In2O7Ti2 [C2/m]
functional: vdW-DF
electron effective mass: 0.85 m_e

Al2S5SeZn3 [R3], +3% biaxial strain in the (0001) plane, other dimensions held
functional: GGA-PBEsol
electron effective mass: 0.20 m_e

Na2SiSe3 [Cmc21], -0.5% biaxial strain in the (001) plane
functional: r²SCAN
remark: doubtful
electron effective mass: 0.75 m_e

C32H22Br2O2 [P-1], at 2 GPa
functional: TASK
remark: doubtful
electron effective mass: 4.90 m_e

BeMgO2 [I-42d]
functional: r²SCAN
electron effective mass: 0.42 m_e

Ca2F2O [P-3m1]
functional: HSE
electron effective mass: 0.47 m_e

H2InCl5 [P1], on the lattice of H2GaCl5
functional: HSE06+D3
electron effective mass: 0.77 m_e

C14H12N2O4 [P-1]
functional: HSE06+D3(BJ)
remark: doubtful
electron effective mass: 2.61 m_e

ordered CsCaAs0.25P0.25Sb0.5 [Aem2], at 4.5 GPa
functional: r²SCAN
remark: doubtful: two programs disagree under PBEsol
electron effective mass: 0.46 m_e

β-Br3CsPb, -3% uniaxial strain along [001], other dimensions held
functional: TASK
remark: doubtful: the result may have an error that comes from the set-up or the analysis
electron effective mass: 0.29 m_e

Cd2Mg4S3Se3 [P3m1]
functional: GGA-PBEsol
electron effective mass: 0.17 m_e

NaLiSc2S4 [P3m1], -4.5% biaxial strain in the (0001) plane, other dimensions held
functional: r²SCAN
remark: doubtful: the cell may not be fully relaxed
electron effective mass: 0.66 m_e

F3Lu [P63/mmc]
functional: HSE
electron effective mass: 0.45 m_e

AuCsSe2 [P4/mbm]
functional: AK13
electron effective mass: 0.88 m_e

Ge2O6SrZn [R-3]
functional: HSE
electron effective mass: 0.38 m_e

Al2CaO6Sn [P-3m1]
functional: rev-vdW-DF2
electron effective mass: 0.34 m_e

Al2Cl2SSe [Pm], +2.4% uniaxial strain along [010]
functional: r2SCAN+D3(BJ)
remark: doubtful
electron effective mass: 0.42 m_e

Ge2Si3 [Imma], -1% biaxial strain in the (010) plane
functional: r²SCAN
electron effective mass: 0.22 m_e

C8O4Te2 [Pnnm]
functional: r2SCAN+D4
electron effective mass: 1.51 m_e

ordered K0.5Na0.5SrCl3 [R3]
functional: DFT-LDA
electron effective mass: 0.42 m_e

AlAuSe4Si [I-4]
functional: v2-sregTM
electron effective mass: 0.20 m_e

SiO2 [P6322], -1.6% uniaxial strain along [11-20]
functional: DFT-LDA
electron effective mass: 0.58 m_e
experimental value: SiO2 (amorphous): electron mass = 0.5 m_e (film, tunnelling effective mass, thermally grown thin oxide, Fowler-Nordheim tunnelling)

GeO6Si2 [C222]
functional: r²SCAN
electron effective mass: 0.54 m_e

TiSnPt2S8 [C2/m], +1.6% uniaxial strain along [001], other dimensions held
functional: GFN1-xTB (tight binding)
remark: doubtful
electron effective mass: 1.78 m_e

Mg2S4Sn [Cmc21]
functional: DFT-LDA
electron effective mass: 0.45 m_e

ordered CuAl0.5Ga0.5S0.5Se1.5 [P1]
functional: r²SCAN
electron effective mass: 0.15 m_e

Ga2Te5 [I4/m]
functional: mBJ
electron effective mass: 0.24 m_e

AgO2PS2Zn [C2]
functional: LAK
electron effective mass: 0.34 m_e

K3Rb3H4F2 [C2]
functional: r²SCAN
electron effective mass: 0.65 m_e

BaHfO8Ta2 [P-3m1]
functional: GGA-PBEsol
electron effective mass: 0.96 m_e

MgS4Sc2 [R-3m]
functional: r2SCAN+D3(BJ)
electron effective mass: 1.50 m_e

ordered Hf0.5Zr0.5O2 [Cmmm], +0.75% shear strain between [100] and [001]
functional: GGA-PBEsol
remark: doubtful
electron effective mass: 0.84 m_e